Calculated properties

Formula	Case	Method	Remark	Result
tetragonal (P42/nmc) ZrO₂:Co with Co at a cation-site fraction of 6.25% and compensating V_O at an O-site fraction of 3.12%	zero pressure, one Zr₃₀Co₂O₆₂ SQS	DFT-PBEsol	the same calculation in r2SCAN+rVV10 missed its lab check	⟨ε^S⟩, static relative permittivity 44.6; minimum principal static dielectric constant (clamped, constant strain) 22.1; intermediate principal static dielectric constant at constant strain 52.6; maximum principal value of the clamped static dielectric tensor (constant strain) 59.2
anatase TiO₂ supercell of 8 formula units with 1 Ti replaced by La and 1 H added interstitially	most stable of the configurations tested, unstressed P1 structure, axes as in ideal anatase with a ≤ b, single-domain constant-strain values at 0 K	r2SCAN+rVV10 with PBEsol's Born charges and ε∞	this method missed its lab check; the cell is polar, so this may be a frozen ferroelectric's response	mean static dielectric constant ε0 37.7; a-axis static dielectric constant 52.7; zero-frequency dielectric constant for E ∥ b 33.4; zero-frequency relative permittivity for E ∥ c 27.1
SrHfO₃ in the perovskite structure with 1 Y and 1 F substituting for Hf and O, respectively, per 8 f.u.	most favorable arrangement found, cell and ions relaxed, space group P1, pseudo-cubic axes with a ≤ b ≤ c, monodomain fixed-strain response at 0 K	DFT (LDA)	the same calculation in r2SCAN+rVV10 missed its lab check	mean static dielectric constant ε0 26.8; a-axis static dielectric constant 30.0; zero-frequency dielectric constant for E ∥ b 25.0; zero-frequency relative permittivity for E ∥ c 25.5
In+Nb co-substituted ZrO₂ with the tetragonal P42/nmc structure (cation-site fractions: 12.5% In, 12.5% Nb)	zero pressure, one Zr₂₄In₄Nb₄O₆₄ SQS	hybrid DFT (HSE06)	the same calculation in r2SCAN+rVV10 missed its lab check; the tetragonal cell is distorted, and is tetragonal only on average; functionals disagree widely	⟨ε^S⟩, static relative permittivity 117.8; minimum principal static dielectric constant (clamped, constant strain) 18.4; intermediate principal static dielectric constant at constant strain 60.9; maximum principal value of the clamped static dielectric tensor (constant strain) 274.2
perovskite compound SrSnO₃	epitaxial (001) film at -3% misfit strain, I4/mcm symmetry, apc ≤ bpc, single-domain state at 0 K, strain held fixed	DFT (LDA)	not checked against measurements	mean static dielectric constant ε0 16.3; static dielectric constant perpendicular to the film 16.6; a-axis static dielectric constant 16.1; zero-frequency dielectric constant for E ∥ b 16.1; zero-frequency relative permittivity for E ∥ c 16.6
tetragonal (P42/nmc) Hf₀.₅Zr₀.₅O₂:Gd with Gd at a cation-site fraction of 12.5% and compensating V_O at an O-site fraction of 3.12%	in-plane lattice fixed to the polar phase's (001) plane at 0% biaxial strain, most stable orientation of this phase, one Hf₁₄Zr₁₄Gd₄O₆₂ special quasirandom structure	r2SCAN+rVV10	this method missed its lab check; the tetragonal cell is distorted, and is tetragonal only on average	⟨ε^S⟩, static relative permittivity 31.3; static ε^S33 in the film frame, with the fourfold axis in the film plane 30.9; minimum principal static dielectric constant (clamped, constant strain) 26.7; intermediate principal static dielectric constant at constant strain 30.3; maximum principal value of the clamped static dielectric tensor (constant strain) 36.9
Hf₀.₅Zr₀.₅O₂ (polar orthorhombic Pca2₁) doped with Mg on 6.25% of the cation sublattice and charge-balanced by vacancies on 3.12% of O sites	film orientation (001), +2% biaxial strain, Hf₁₅Zr₁₅Mg₂O₆₂ simulation cell, one quasi-random structure	DFT (LDA)	not checked against measurements	⟨ε^S⟩, static relative permittivity 24.6; ε⊥ (static, normal to the film plane, fixed strain) 25.9; mean optical dielectric constant 5.16; static relative permittivity εr along the long axis a at constant strain 21.1; εb at fixed strain (static) 26.7; κ along the polar axis c (static, fixed strain) 25.9
perovskite compound SrTiO₃	(111) film clamped to the lattice of LaNiO3, space group C2/m, pseudocubic axes a ≤ b ≤ c, single domain at 0 K and fixed strain	r2SCAN+rVV10 with PBEsol's Born charges and ε∞	this method missed its lab check; functionals disagree over twofold along one direction; omits the quantum motion that keeps real SrTiO3 non-polar	mean static dielectric constant ε0 248; static dielectric constant perpendicular to the film 388; a-axis static dielectric constant 245; zero-frequency dielectric constant for E ∥ b 249; zero-frequency relative permittivity for E ∥ c 249
tetragonal (P42/nmc) HfO2 with Ti on 6.25% of the cation sites	clamped to the polar phase's (111) plane at +3% biaxial strain, in its own lowest orientation, one quasi-random Hf30Ti2O64 cell	DFT (r2SCAN)	the same calculation in r2SCAN+rVV10 missed its lab check; the tetragonal cell is distorted, and is tetragonal only on average	⟨ε^S⟩, static relative permittivity 34.4; clamped out-of-plane static dielectric constant, with the fourfold axis tilted about 55° from the normal 26.4; minimum principal static dielectric constant (clamped, constant strain) 18.6; intermediate principal static dielectric constant at constant strain 31.8; maximum principal value of the clamped static dielectric tensor (constant strain) 52.9
polar orthorhombic (Pca21) Hf0.5Zr0.5O2 with Ge on 6.25% of the cation sites	(111) film at +1% biaxial strain, one quasi-random Hf15Zr15Ge2O64 cell	r2SCAN+rVV10	not checked against measurements	⟨ε^S⟩, static relative permittivity 25.3; ε⊥ (static, normal to the film plane, fixed strain) 25.4; mean optical dielectric constant 4.84; static relative permittivity εr along the long axis a at constant strain 19.8; εb at fixed strain (static) 28.0; κ along the polar axis c (static, fixed strain) 28.2
vacancy-compensated HfO₂:Al (space group P42/nmc, 6.25 at.% Al on a cation basis, 1.56% of O sites empty, dopants successively filling neighboring cation planes ⊥ b of the polar phase)	fully relaxed Hf₃₀Al₂O₆₃ supercell	hybrid DFT (HSE06)	the same calculation in r2SCAN+rVV10 missed its lab check; the tetragonal cell is distorted, and is tetragonal only on average; the cell is held, and may deform if free; linear only in small fields	⟨ε^S⟩, static relative permittivity 34.9; minimum principal static dielectric constant (clamped, constant strain) 20.2; intermediate principal static dielectric constant at constant strain 40.2; maximum principal value of the clamped static dielectric tensor (constant strain) 44.2
perovskite CaTiO3	(110) film clamped to the lattice of SrRuO3, space group Pna21, pseudocubic axes a ≤ b, single domain at 0 K and fixed strain	DFT (LDA)	the same calculation in r2SCAN+rVV10 missed its lab check; the cell is polar, so this may be a frozen ferroelectric's response; r2SCAN+rVV10 overestimates undoped CaTiO3's permittivity	mean static dielectric constant ε0 119; static dielectric constant perpendicular to the film 139; a-axis static dielectric constant 143; zero-frequency dielectric constant for E ∥ b 143; zero-frequency relative permittivity for E ∥ c 71.4
Hf₀.₅Zr₀.₅O₂:Al (6.25 cat%) in the monoclinic P21/c phase with compensating V_O on 1.56% of sites	zero pressure, one Hf₁₅Zr₁₅Al₂O₆₃ SQS	DFT-PBEsol	-	⟨ε^S⟩, static relative permittivity 18.9; minimum principal static dielectric constant (clamped, constant strain) 15.9; intermediate principal static dielectric constant at constant strain 19.4; maximum principal value of the clamped static dielectric tensor (constant strain) 21.3
rutile polymorph of TiO₂	(101) film at +1% biaxial strain, space group P1, the ideal rutile cell's axes, single domain at 0 K and fixed strain	r2SCAN+rVV10 with PBEsol's Born charges and ε∞	this method missed its lab check; its symmetry isn't settled; undoped rutile TiO2 comes out much too soft	mean static dielectric constant ε0 348; static dielectric constant perpendicular to the film 349; a-axis static dielectric constant 259; zero-frequency dielectric constant for E ∥ b 265; zero-frequency relative permittivity for E ∥ c 520
Pca2₁ ZrO₂:N (3.12% anion-site substitution, 1.56% of O sites vacant for charge compensation)	(001) film under +2% biaxial epitaxial strain, Zr₃₂O₆₁N₂ cell	DFT (LDA)	not checked against measurements	⟨ε^S⟩, static relative permittivity 26.5; ε⊥ (static, normal to the film plane, fixed strain) 27.4; mean optical dielectric constant 5.59; static relative permittivity εr along the long axis a at constant strain 22.9; εb at fixed strain (static) 29.1; κ along the polar axis c (static, fixed strain) 27.4
m-phase HfO₂ with P21/c symmetry	εxx = εyy = -1% referred to the polar phase's (011) plane, this phase's own lowest-energy orientation	r2SCAN+rVV10	not checked against measurements	⟨ε^S⟩, static relative permittivity 20.7; static permittivity normal to the film (at fixed strain, with its long axis at about 45° to the film's normal, its twofold axis in the film's plane and the normal within its acute angle) 17.4; mean optical dielectric constant 4.57; minimum principal static dielectric constant (clamped, constant strain) 15.2; intermediate principal static dielectric constant at constant strain 21.5; maximum principal value of the clamped static dielectric tensor (constant strain) 25.5
monoclinic (P21/c) Hf0.5Zr0.5O2 with S on 6.25% of the anion sites	zero pressure, one Hf₁₆Zr₁₆O₆₀S₄ SQS	DFT (r2SCAN)	-	⟨ε^S⟩, static relative permittivity 21.4; minimum principal static dielectric constant (clamped, constant strain) 18.0; intermediate principal static dielectric constant at constant strain 22.1; maximum principal value of the clamped static dielectric tensor (constant strain) 24.0
rutile TiO₂ with 2 Sc_Ti and 1 V_O per 8-f.u. cell	lowest-energy config. found, (101) film strained to match IrO₂, s.g. P1, ideal rutile axes, monodomain, 0 K, const. strain	DFT (LDA)	the same calculation in r2SCAN+rVV10 missed its lab check; undoped rutile TiO2 comes out much too soft	mean static dielectric constant ε0 37.1; static dielectric constant perpendicular to the film 41.5; a-axis static dielectric constant 37.4; zero-frequency dielectric constant for E ∥ b 34.6; zero-frequency relative permittivity for E ∥ c 39.3
polar orthorhombic (Pca21) ZrO2 with Ce on 3.12% of the cation sites	stress-free, one quasi-random Zr31CeO64 cell	DFT (LDA)	-	⟨ε^S⟩, static relative permittivity 25.2; static relative permittivity εr along the long axis a at constant strain 21.8; εb at fixed strain (static) 27.3; κ along the polar axis c (static, fixed strain) 26.6
anatase TiO2 with 2 Er for Ti and 1 O vacancy in 16 formula units	lowest arrangement found, stress-free, space group P1, the ideal anatase cell's axes a ≤ b, single domain at 0 K and fixed strain	DFT-PBEsol	the same calculation in r2SCAN+rVV10 missed its lab check; the anatase cell is probably only metastable; functionals disagree on whether it's polar; the cell is polar, so this may be a frozen ferroelectric's response	mean static dielectric constant ε0 43.0; a-axis static dielectric constant 55.8; zero-frequency dielectric constant for E ∥ b 47.8; zero-frequency relative permittivity for E ∥ c 25.3
anatase TiO₂ co-doped with 1 Ga and 1 V on Ti sites per 8 formula units	minimum-energy configuration among those examined, no residual stress, sp. gr. P-42m, anatase parent-cell axes (a ≤ b), monodomain at constant strain and 0 K	DFT-PBEsol	the same calculation in r2SCAN+rVV10 missed its lab check	mean static dielectric constant ε0 52.3; a-axis static dielectric constant 62.7; zero-frequency dielectric constant for E ∥ b 62.7; zero-frequency relative permittivity for E ∥ c 31.5
perovskite SrTiO3 with 1 Ta for Ti and 1 N for O in 4 formula units	lowest arrangement found, stress-free, space group P4, pseudocubic axes a ≤ b ≤ c, single domain at 0 K and fixed strain	DFT-PBEsol	the same calculation in r2SCAN+rVV10 missed its lab check; the cell is polar, so this may be a frozen ferroelectric's response; omits the quantum motion that keeps real SrTiO3 non-polar	mean static dielectric constant ε0 181; a-axis static dielectric constant 231; zero-frequency dielectric constant for E ∥ b 231; zero-frequency relative permittivity for E ∥ c 81.5
tetragonal (P42/nmc) ZrO₂:Be with Be at a cation-site fraction of 3.12% and compensating V_O at an O-site fraction of 1.56%	in-plane lattice fixed to the polar phase's (111) plane at -2% biaxial strain, most stable orientation of this phase, one Zr₃₁BeO₆₃ special quasirandom structure	r2SCAN+rVV10	this method missed its lab check; linear only in small fields	⟨ε^S⟩, static relative permittivity 40.9; clamped out-of-plane static dielectric constant, with the fourfold axis tilted about 55° from the normal 50.4; minimum principal static dielectric constant (clamped, constant strain) 19.6; intermediate principal static dielectric constant at constant strain 38.8; maximum principal value of the clamped static dielectric tensor (constant strain) 64.4
t-ZrO₂ (space group P42/nmc) co-doped with 3.12% Al and 3.12% Sc on cation sites plus 1.56% compensating V_O per O site	zero pressure, one Zr₃₀AlScO₆₃ SQS	r2SCAN+rVV10	this method missed its lab check	⟨ε^S⟩, static relative permittivity 44.0; minimum principal static dielectric constant (clamped, constant strain) 20.0; intermediate principal static dielectric constant at constant strain 51.4; maximum principal value of the clamped static dielectric tensor (constant strain) 60.6
Ruddlesden-Popper Sr2TiO4	(001) film clamped to the lattice of SrMoO3, space group Fmm2, the ideal Ruddlesden-Popper cell's axes a ≤ b, single domain at 0 K and fixed strain	DFT-PBEsol	the same calculation in r2SCAN+rVV10 missed its lab check; functionals disagree on how polar it is; the cell is polar, so this may be a frozen ferroelectric's response; its symmetry isn't settled	mean static dielectric constant ε0 246; static dielectric constant perpendicular to the film 17.8; a-axis static dielectric constant 361; zero-frequency dielectric constant for E ∥ b 361; zero-frequency relative permittivity for E ∥ c 17.8
rutile polymorph of TiO₂	(100) film coherently strained to MoO₂, space group C2, axes of the ideal rutile cell, single domain at 0 K and constant strain	DFT (LDA)	the same calculation in r2SCAN+rVV10 missed its lab check; one mode may be slightly unstable; undoped rutile TiO2 comes out much too soft	mean static dielectric constant ε0 146; static dielectric constant perpendicular to the film 91.8; a-axis static dielectric constant 91.8; zero-frequency dielectric constant for E ∥ b 164; zero-frequency relative permittivity for E ∥ c 181
tetragonal (P42/nmc) ZrO2 with Ge on 6.25% of the cation sites	clamped to the polar phase's (111) plane at +2% biaxial strain, in its own lowest orientation, one quasi-random Zr30Ge2O64 cell	r2SCAN+rVV10	this method missed its lab check; the tetragonal cell is distorted, and is tetragonal only on average	⟨ε^S⟩, static relative permittivity 36.1; clamped out-of-plane static dielectric constant, with the fourfold axis tilted about 55° from the normal 28.0; minimum principal static dielectric constant (clamped, constant strain) 19.2; intermediate principal static dielectric constant at constant strain 34.0; maximum principal value of the clamped static dielectric tensor (constant strain) 55.0
tetragonal P42/nmc phase of ZrO₂ with 6.25% Si on cation sites, the dopants filling neighbouring cation planes one after another, planes normal to the polar phase's b axis	fully relaxed Zr₃₀Si₂O₆₄ supercell	r2SCAN+rVV10	this method missed its lab check	⟨ε^S⟩, static relative permittivity 35.5; minimum principal static dielectric constant (clamped, constant strain) 22.2; intermediate principal static dielectric constant at constant strain 38.5; maximum principal value of the clamped static dielectric tensor (constant strain) 45.7
perovskite SrTiO3 with 1 N for O and 1 F for O in 4 formula units	lowest arrangement found, stress-free, space group P1, pseudocubic axes a ≤ b ≤ c, single domain at 0 K and fixed strain	DFT-PBEsol	the same calculation in r2SCAN+rVV10 missed its lab check; a very soft mode makes the permittivity uncertain along one axis; functionals give different space groups; the cell is polar, so this may be a frozen ferroelectric's response; omits the quantum motion that keeps real SrTiO3 non-polar	mean static dielectric constant ε0 102; a-axis static dielectric constant 121; zero-frequency dielectric constant for E ∥ b 131; zero-frequency relative permittivity for E ∥ c 53.3
perovskite compound BaTiO₃	(001) film at +1% biaxial strain, space group Amm2, pseudocubic axes a ≤ b, single domain at 0 K and fixed strain	DFT (LDA)	the same calculation in r2SCAN+rVV10 missed its lab check; functionals disagree over twofold along one direction; the cell is polar, so this may be a frozen ferroelectric's response	mean static dielectric constant ε0 134; static dielectric constant perpendicular to the film 311; a-axis static dielectric constant 46.4; zero-frequency dielectric constant for E ∥ b 46.4; zero-frequency relative permittivity for E ∥ c 311
monoclinic (P21/c) HfO₂ with Y on 6.25% and Ti on 3.12% of cation sites and compensating vacancies on 1.56% of O sites	zero pressure, one Hf₂₉Y₂TiO₆₃ SQS	hybrid DFT (HSE06)	-	⟨ε^S⟩, static relative permittivity 17.1; minimum principal static dielectric constant (clamped, constant strain) 15.0; intermediate principal static dielectric constant at constant strain 17.5; maximum principal value of the clamped static dielectric tensor (constant strain) 18.9
rutile TiO₂ supercell (8 formula units) containing 1 interstitial H plus 1 Al substituting for Ti	most stable arrangement found, (001)-oriented film, -2% in-plane biaxial strain, P1 symmetry, axes of the ideal rutile cell, a ≤ b, monodomain, clamped-cell response at 0 K	DFT-PBEsol	the same calculation in r2SCAN+rVV10 missed its lab check; undoped rutile TiO2 comes out much too soft	mean static dielectric constant ε0 141; static dielectric constant perpendicular to the film 138; a-axis static dielectric constant 121; zero-frequency dielectric constant for E ∥ b 163; zero-frequency relative permittivity for E ∥ c 138